Crystal; Case; Theory; Remark; ²⁹Si isotropic hyperfine coupling constant [MHz]; b(²⁹Si) (A∥ = a + 2b) [MHz]
c-Si; tungsten interstitial (W_i), charge +1, spin 1/2, about C3v symmetry, nucleus: Si with 4 Si at 2.35 to 2.36 Å, 4.53 Å from the atom with the most spin, mean of 3 alike; PBEsol on HSE06 geometries; "sensitive to the k-mesh; the isotropic part lacks core polarization"; -8.19; -0.45